Within r²SCAN, Sb_Cu at the fcc Cu Σ9 (221)[1$\bar{1}$0] symmetric tilt grain boundary (GB area per Sb atom 0.39 nm², pulled perpendicular to the GB at 0 K with Poisson contraction suppressed, GBs spaced 12 Å apart in a 80-site bicrystal of minimum transverse size 5.1 Å, strain referred to the length L$_0$ of the pure bicrystal) is found to have a d_Cu–Cu, most-stretched bond, at 0% strain of 2.57 Å and a r$_{void}$ (largest void, to the closest nucleus) at 0% applied strain of 2.0 Å.